[optB88-vdW//rev-vdW-DF2] reaction cyclo[CH2CH2CH2CHCH2CH2CHCH]* → cod* + H* on Al/Cu-terminated η2-CuAl(001) (axes b < c < a), cod: 1,5-cyclooctadiene (remark: the same calculation in rev-vdW-DF2 missed its lab check): intrinsic activation energy of the surface step, from the adsorbed reactant = 1.55 eV